Computed values

| Formula | Symmetry | Case | Method | Remark | Work function [eV] |
|---|---|---|---|---|---|
| TiMo2Al | F-43m | (110) surface, 11.0 Å film | r2SCAN-L | - | 4.44 |
| CoRu2Sc3 | - | film, in (110) orientation,, roughly 9 Å in thickness, a {110} face of the cubic parent, outermost cobalt substituted with nickel | DFT (PBEsol) | - | 4.05 |
| Ca2AlSi | Amm2 | (010) surface, 11.1 Å film | HISS | doubtful: the smearing may have much effect on the result | 3.39 |
| Ba4ZnO | Cmcm | (001) surface, 10.7 Å film | DFT (PBEsol) | - | 2.29 |